Simulation summary

1. tetragonal BiOBr, ion: Br, by: vacancy, directions: 1: a search for hops corrected in HSE06 (with a learned potential, which alone relaxed some or all structures) Br vacancy migration barrier along the lowest-energy path (HSE06) 0.83 eV